Computed values

## Sn5SiP6 in Cm
HSE06 results
remark: doubtful: it includes the strain energy of another functional's geometry
energy of mixing from SnP and SiP in the R3m structure: 19.35 meV/atom

## SnSi5P6 in Cm, #8
PBEsol results
remark: doubtful: it includes the strain energy of another functional's geometry
energy of mixing from SnP and SiP in the R3m structure: 20.69 meV/atom